Computed values

Compound, Case, Method, Remark, Result
O₂_i molecule in a-In-Ga-Zn-O at an In:Ga:Zn atomic ratio of 2:1:1, "at a site beside a void where it rests at charge 0 as a triplet O2 molecule, with O bonded to In at 2.54 Å, In at 2.57 Å, and O bonded to no metal", r²SCAN, "a learned potential made the glass; not checked against measurements, and a related check on crystals missed; one site in one model; includes a lasting rearrangement of the glass", correlation energy U 0.27 eV
oxygen monovacancy in the near-interface region of nitrogen-incorporated SiO₂ on the 4H-SiC polar faces, "in amorphous SiO₂, 1.5 Å from interface 2 (nitrided SiO₂ on C-face 4H-SiC(000-1)), site bonded to 2 Si", HSE06, one site in one model; this method missed its lab check, "effective electron correlation energy, U_eff, of the defect in charge state +1 -0.30 eV"
an interstitial O2 molecule in amorphous In-Ga-Zn oxide (In:Ga:Zn = 10:1:1), "at a site beside a void where it rests at charge 0 as a triplet O2 molecule, with O bonded to In at 2.54 Å, and O bonded to Zn at 2.39 Å", HSE06, "a learned potential made the glass; not checked against measurements, and a related check on crystals missed; one site in one model", correlation energy U 0.58 eV
interstitial O in a non-crystalline In-Ga-Zn mixed oxide (In:Ga:Zn = 5:1:6 by moles of metal), "at a site where it rests at charge 0 as a peroxide ion, with O bonded to Zn at 2.00 Å, In at 2.18 Å, and O bonded to Zn at 2.05 Å, In at 2.20 Å, In at 2.34 Å", HSE06 (relaxed in HSE06), "a learned potential made the glass; not checked against measurements, and a related check on crystals missed; one site in one model; includes a lasting rearrangement of the glass", correlation energy U -0.66 eV
N on O's site in amorphous In-Zn oxide (In:Zn = 2:1), "at an O site originally bonded to Zn at 1.98 Å, In at 2.12 Å, In at 2.12 Å, In at 2.59 Å", HSE06 (relaxed in HSE06), "a learned potential made the glass; not checked against measurements, and a related check on crystals missed; one site in one model", correlation energy U -0.09 eV
interstitial O in amorphous Ga-Zn-O with an Ga/Zn atomic ratio of 2/1, "site with a peroxo group for q = 0, binding Ga (1.90 Å) and two Zn (2.15, 2.31 Å) through one O, and two Zn (2.01, 2.04 Å) through the other", HSE06 (relaxed in HSE06), "a learned potential made the glass; not checked against measurements, and a related check on crystals missed; one site in one model", correlation energy U -0.18 eV
single O₂ molecule in an interstitial position in amorphous 1:2 In-Ga oxide, "next to a void, where at charge 0 it settles as molecular O₂ in the triplet state, both O atoms lacking bonds to metal cations", HSE06 (relaxed in HSE06), "a learned potential made the glass; not checked against measurements, and a related check on crystals missed; one site in one model; includes a lasting rearrangement of the glass", correlation energy U 0.23 eV
substitutional N at the O site in low-density amorphous InGaZnO₄ (ρ = 5.53 g/cm³), "O site, original bond lengths 1.83 Å (Ga), 1.98 Å (Zn), 2.16 Å (In), 2.49 Å (Zn)", HISS, "a learned potential made the glass; not checked against measurements, and a related check on crystals missed; a single hole may be bound too weakly; one site in one model", correlation energy U 1.20 eV
"interstitial H near the Si₀.₅Ge₀.₅/Si(001) interface, with the Si₀.₅Ge₀.₅ pseudomorphic", "bonded to 2 Si (charge +1) or 1 Si (charge -1), 6.8 Å into Si from interface 1", r²SCAN, one site in one model; the same calculation in HSE06 missed its lab check, "effective electron correlation energy, U_eff, of the defect in charge state 0 -0.12 eV"
nitrided SiO2 on Si(001), "Si dangling bond (backed by three Si, a centre of the Pb family) near the interface, 1.0 Å into the Si from interface 1", HISS, one site in one model; the same calculation in HSE06 failed its lab check, "effective electron correlation energy, U_eff, of the defect in charge state 0 1.52 eV"
O₂_i molecule in a-In-Ga-Zn-O at an In:Ga:Zn atomic ratio of 2:3:1, "site: beside a void, form at q = 0: triplet O₂, metal bonds: none on the first O, Zn at 2.21 Å on the second O", r²SCAN, "a learned potential made the glass; not checked against measurements, and a related check on crystals missed; one site in one model", correlation energy U 0.59 eV
interstitial O in amorphous In-Ga-O with an In/Ga atomic ratio of 2/1, "where at net charge 0 the defect is a peroxide dumbbell, its two O ends bound to In at 2.10/2.12 Å and 2.27/2.33 Å respectively", HISS, "a learned potential made the glass; not checked against measurements, and a related check on crystals missed; a single hole may be bound too weakly; one site in one model", correlation energy U -1.09 eV
a Ga vacancy near the interface of Al2O3 on GaN(0001), "1.6 Å into the GaN from interface 2, the N face, (000-1), of GaN against Al2O3, at a site bonded to 4 N", TASK, one site in one model; not converged with the cell's size; the same calculation in HSE06 missed its lab check, "effective electron correlation energy, U_eff, of the defect in charge state -2 0.65 eV"
O-site N dopant in amorphous InGaZnO (In/Ga/Zn = 1/4/1), "in place of an O atom that had three Ga nearest neighbors at 1.81, 1.93 and 1.94 Å", HISS, "a learned potential made the glass; not checked against measurements, and a related check on crystals missed; a single hole may be bound too weakly; one site in one model; includes a lasting rearrangement of the glass", correlation energy U -0.69 eV
peroxy linkage formed by self-trapped holes (charge state +2) in an amorphous oxide of In and Ga in the atomic ratio 1:1, "within a few Å of an O site at EV, initially d(O–Ga) = 1.88 Å and d(O–In) = 2.06, 2.08 Å", HSE06 (relaxed in HSE06), "a learned potential made the glass; not checked against measurements, and a related check on crystals missed; one site in one model", correlation energy U -0.10 eV
N_O defect in a-In-Ga-O (In/Ga = 1/5), at an O site with original bond lengths of 1.87 and 1.94 Å (Ga–O) and 2.16 Å (In–O), HISS, "a learned potential made the glass; not checked against measurements, and a related check on crystals missed; a single hole may be bound too weakly; one site in one model; includes a lasting rearrangement of the glass", correlation energy U -0.42 eV
oxygen monovacancy in the near-interface region of HfO₂/SiO₂ on (001) Si₀.₅Ge₀.₅ under Si-matched in-plane strain, "0.1 Å into the amorphous SiO2 from interface 1, the upper (001) face of Si0.5Ge0.5 against SiO2, at a site bonded to 2 Si", r²SCAN, one site in one model; not converged with the cell's size; the same calculation in HSE06 missed its lab check, "effective electron correlation energy, U_eff, of the defect in charge state -1 -1.65 eV"
O vacancy near the interface of SiO₂ on a Si₀.₅Ge₀.₅(001) layer strained to the Si lattice, "distance to interface 2 = 2.1 Å, in a-SiO₂, Si coordination number 2", r²SCAN, one site in one model; the defect moves or rebonds away from this site; the same calculation in HSE06 missed its lab check, "effective electron correlation energy, U_eff, of the defect in charge state +1 -0.75 eV"
interstitial H near the interface of Si3N4 on the polar faces of Al0.25Ga0.75N, "1.7 Å into the amorphous Si3N4 from interface 1, the metal face, (0001), of Al0.25Ga0.75N against Si3N4, bonded to 1 N at charge +1, bonded to 1 Ga at charge -1", TASK, "one site in one model; the defect moves or rebonds away from this site; the H stays a proton, with its electrons on the stack's own atoms; the same calculation in HSE06 missed its lab check", "effective electron correlation energy, U_eff, of the defect in charge state 0 -1.10 eV"
oxygen vacancy near the Si₄O₅N₂/Si(001) interface, "distance to interface 2 = 2.7 Å, in a-Si₄O₅N₂, Si coordination number 2", HISS, one site in one model; a lower state of another sort isn't counted; the same calculation in HSE06 missed its lab check, "effective electron correlation energy, U_eff, of the defect in charge state +1 -0.08 eV"
O₂_i molecule in a-In-Ga-Zn-O at an In:Ga:Zn atomic ratio of 3:1:2, "next to a void, where at charge 0 it settles as molecular O₂ in the triplet state, both O atoms lacking bonds to metal cations", HSE06, "a learned potential made the glass; not checked against measurements, and a related check on crystals missed; one site in one model", correlation energy U 0.49 eV
interstitial O in amorphous In-Ga-Zn oxide (In:Ga:Zn = 2:1:3), "at a site where it rests at charge 0 as a peroxide ion, with O bonded to Zn at 1.90 Å, Zn at 2.05 Å, and O bonded to Zn at 2.08 Å, Zn at 2.12 Å, In at 2.14 Å", HISS, "a learned potential made the glass; not checked against measurements, and a related check on crystals missed; a single hole may be bound too weakly; one site in one model", correlation energy U -0.05 eV
a Ge dangling bond (backed by two O and one Ge) near the interface of GeO2 on Ge(001) (model 2), 1.2 Å into the amorphous GeO2 from interface 1, TASK, one site in one model; the same calculation in HSE06 missed its lab check, "effective electron correlation energy, U_eff, of the defect in charge state 0 0.07 eV"
N_O in a-Ga₂O₃, "in place of an O atom that had three Ga nearest neighbors at 1.85, 1.85 and 1.96 Å", HISS, "a learned potential made the glass; not checked against measurements, and a related check on crystals missed; a single hole may be bound too weakly; one site in one model", correlation energy U 0.71 eV
single O₂ molecule in an interstitial position in amorphous 1:2 In-Zn oxide, "next to a void, where at charge 0 it settles as molecular O₂ in the triplet state, both O atoms lacking bonds to metal cations", HISS, "a learned potential made the glass; not checked against measurements, and a related check on crystals missed; one site in one model", correlation energy U -0.22 eV
V_O defect in the interface region of a-HfO₂ on a-Al₂O₃, "1.7 Å deep in the a-HfO₂ layer measured from interface 2, bonded to 1 Al and 2 Hf", HSE06, one site in one model; includes a wider rearrangement of the stack; the carrier is trapped on other atoms nearby; not converged with the cell's size; a lower structure may be missing; this method missed its lab check, "effective electron correlation energy, U_eff, of the defect in charge state +1 0.66 eV"
peroxy linkage formed by self-trapped holes (charge state +2) in an amorphous oxide of In and Zn in the atomic ratio 1:3, "on atoms within a few Å of an O site at the top of the valence band, originally bonded to Zn at 1.98 Å, Zn at 1.98 Å, In at 2.07 Å, Zn at 2.14 Å", DD-PBE0, "a learned potential made the glass; not checked against measurements, and a related check on crystals missed; a single hole may be bound too weakly; one site in one model", correlation energy U -0.84 eV
O vacancy close to the Al₀.₂₅Ga₀.₇₅N(0001)/Al₂O₃ interface, "2.9 Å from the N-face Al₀.₂₅Ga₀.₇₅N (000-1) interface (interface 2) into the amorphous Al₂O₃, bonded to 3 Al", r²SCAN, one site in one model; includes a wider rearrangement of the stack; a lower structure may be missing; the same calculation in HSE06 missed its lab check, "effective electron correlation energy, U_eff, of the defect in charge state +1 -0.50 eV"
interstitial O in amorphous In-Zn-O with an In/Zn atomic ratio of 1/5, "site that forms a peroxide in charge state 0, with one O bonded to Zn at 2.05 Å and In at 2.39 Å and the other to Zn at 2.03 and 2.22 Å", HISS, "a learned potential made the glass; not checked against measurements, and a related check on crystals missed; a single hole may be bound too weakly; one site in one model", correlation energy U -1.31 eV
interstitial H near the interface of Si3N4 on the polar faces of GaN, "1.8 Å into the amorphous Si3N4 from interface 2, the N face, (000-1), of GaN against Si3N4, bonded to 1 N at charge +1, bonded to 1 Si at charge -1", TASK, "one site in one model; the H stays a proton, with its electrons on the stack's own atoms; its depth differs with its charge; the same calculation in HSE06 missed its lab check", "effective electron correlation energy, U_eff, of the defect in charge state 0 -1.16 eV"
an O vacancy near the interface of amorphous SiO2 on amorphous InGaZnO4 (model 2), "4.4 Å into the amorphous SiO2 from interface 2, at a site bonded to 2 Si", TASK, one site in one model; the same calculation in HSE06 missed its lab check, "effective electron correlation energy, U_eff, of the defect in charge state +1 -2.00 eV"
V_O near the interfaces of SiO₂ on polar-terminated GaN, "5.8 Å from the Ga-face GaN (0001) interface (interface 1) into the amorphous SiO₂, bonded to 2 Si", HSE06, one site in one model; includes a wider rearrangement of the stack; not converged with the cell's size; this method missed its lab check, "effective electron correlation energy, U_eff, of the defect in charge state +1 -1.59 eV"